Calculated properties

r²SCAN+rVV10 run on α-cristobalite SiO2(101) with 4.9 single silanols per nm², reaction O-H* + SiHCl3 → O-SiHCl2* + HCl (first ligand exchange), 1.63 nm² cell (remark: this method missed its lab check on barriers) finished: activation barrier (from the adsorbed state) = 0.74 eV, transition-state energy (relative to the separated reactants) = 0.32 eV, reverse barrier (from the adsorbed products) = 1.14 eV, overall barrier (largest rise from any state to a later one, desorption included) = 0.74 eV